Simulation summary

Q: What does DFT (r2SCAN) give for Hf₃ZrV₄Sn₄ (#38) (remark: doubtful: the cell and its end members may not have kept one structure)?
A: The formation energy referenced to the I4/mmm phases of HfVSn and ZrVSn is -0.014 meV/atom.

Task: estimate the vdW-DF3-opt2 result for HfZrV₂Sn₂ (#63) (remark: doubtful: it includes the strain energy of another functional's geometry).
Answer: formation energy referenced to the I4/mmm phases of HfVSn and ZrVSn 0.339 meV/atom